Computed values

According to SevenNet-0 (machine-learned potential), a Sb dopant on a Sn site in GeO8Si2Sn in P2/m, No. 10 (1 out of 4) has a substitution energy of 1.18 eV.
According to AM05, Co substituting for Ni in Ca2Rh3Ni in R-3m (1 in 4) (remark: doubtful: it includes the strain energy of another functional's geometry) has a substitution energy of 0.55 eV.
At the HSE06 level, a C dopant on a N site in N2SZr2 in P-3m1, No. 164 (1 out of 12) (remark: doubtful: it includes the strain energy of another functional's geometry) shows a substitution energy of 4.37 eV.
At the HSE06 level, a Mg dopant on a Sn site in Cu2SnTe3 in Cm, No. 8 (1 out of 5) (remark: doubtful: it includes the strain energy of another functional's geometry) shows a substitution energy of -0.67 eV.
According to HSE06, Mn substituting for As (6-fold site) in As2Se3 in C2/m (1 in 12) (remark: doubtful: it includes the strain energy of another functional's geometry) has a substitution energy of -1.40 eV.
At the SevenNet-0+D3(BJ) (machine-learned potential) level, a F dopant on an O site (next to 1 Ge and 1 Si) in GeN2OSi in Pc, No. 7 (1 out of 8) shows a substitution energy of 0.24 eV.
At the HSE06 level, a Sr dopant on a W site in hexagonal Si2W in P6222, No. 180 (1 out of 9) (remark: doubtful: it includes the strain energy of another functional's geometry) shows a substitution energy of 5.30 eV.
At the PET-OMat-S (machine-learned potential) level, an In dopant on a Ge site in GeO4Zn2 in I41/amd, No. 141 (1 out of 4) shows a substitution energy of 2.02 eV.
According to SevenNet-l3i5+D3(BJ) (machine-learned potential), Ba substituting for Cs in Cs2ThCl6 in Fm-3m (1 in 8) has a substitution energy of -1.11 eV.
At the MACE-MPA-0 (machine-learned potential) level, a Ta dopant on a Zr site in CuPd2Zr in Pmmn, No. 59 (1 out of 8) shows a substitution energy of 1.08 eV.
At the HSE06 level, an O dopant on a N site in LaN2Rh2Sr in P-4m2, No. 115 (1 out of 8) shows a substitution energy of -2.08 eV.
According to r2SCAN+SOC, a Hg dopant on an Au site in Ag3Al2Au3 in P-62m, No. 189 (1 out of 9) has a substitution energy of 0.97 eV.
At the HSE06 level, Cu substituting for Ir (4-fold site) in Mg2TiIr5B2 in P4/mbm (1 in 20) (remark: doubtful) shows a substitution energy of 1.68 eV.
According to PBEsol, a Sn dopant on an Al site (8-fold site) in AgAl3Co in P3m1, No. 156 (1 out of 18) has a substitution energy of 0.41 eV.
According to r2SCAN+SOC, Y substituting for La (next to 6 Te) in La4Te3S in R-3m (1 in 16) (remark: doubtful: it includes the strain energy of another functional's geometry) has a substitution energy of 0.56 eV.
At the HSE06 level, a Zn dopant on a Cu site in CuRh2Zr in P4/mmm, No. 123 (1 out of 8) shows a substitution energy of -1.06 eV.
According to vdW-DF3-opt2, a Sc dopant on a Zr site in PbSe4Tl2Zr in C2/c, No. 15 (1 out of 4) (remark: doubtful: it includes the strain energy of another functional's geometry) has a substitution energy of -0.07 eV.
At the PBEsol level, a F dopant on an O site (site 4 of 7) in Ge2Na2O7Zr in P-1, No. 2 (1 out of 14) shows a substitution energy of 0.73 eV.
At the PBEsol level, Cu substituting for Ag in chalcopyrite AgGaSe2 in I-42d (1 in 10) shows a substitution energy of -0.08 eV.
According to r²SCAN, an Ag dopant on a Zn site in Hg2MgTe4Zn in P3m1, No. 156 (1 out of 4) has a substitution energy of 1.14 eV.
At the SevenNet-l3i5 (machine-learned potential) level, Pt substituting for Ni in HfNi2Si2 in I4/mmm (1 in 10) shows a substitution energy of -0.07 eV.
At the r²SCAN level, a Si dopant on a Sn site in stannite Cu2Se4SnZn (1 out of 4) shows a substitution energy of 0.03 eV.
According to AM05, P substituting for C in YRu2Zn2C in P4/mmm (1 in 4) (remark: doubtful: it includes the strain energy of another functional's geometry) has a substitution energy of -0.75 eV.
At the r²SCAN level, Bi substituting for Sb in Ti6CSb in R-3 (1 in 4) shows a substitution energy of 1.02 eV.
According to r²SCAN, a B dopant on a C site in CHf2Tl MAX phase (1 out of 8) has a substitution energy of 1.11 eV.
According to MACE-MPA-0 (machine-learned potential), an As dopant on a P site in Cu3Mg2P in P63/mmc, No. 194 (1 out of 6) has a substitution energy of 0.16 eV.
At the r2SCAN+rVV10 level, a Zn dopant on a Fe site in CaFeGe2Ir in I-4m2, No. 119 (1 out of 5) shows a substitution energy of -0.01 eV.
According to HSE06, Br substituting for I in AgCu2I4 in I-4 (1 in 20) has a substitution energy of -0.17 eV.
According to MACE-MPA-0 (machine-learned potential), Fe substituting for Cr in BaCrS2 in P4/nmm (1 in 8) has a substitution energy of 0.41 eV.
According to BEEF-vdW, an Al dopant on a Cd site (site 2 of 3) in Cd3Se5TeZn3 in Cm, No. 8 (1 out of 9) (remark: doubtful: it includes the strain energy of another functional's geometry) has a substitution energy of 0.32 eV.
According to r²SCAN, a Cl dopant on an O site in O6PtRa2Sc in Fm-3m, No. 225 (1 out of 24) has a substitution energy of 1.26 eV.
According to PBEsol, P substituting for O (site 6 of 8) in V3GaO8 in P1 (1 in 24) has a substitution energy of 5.75 eV.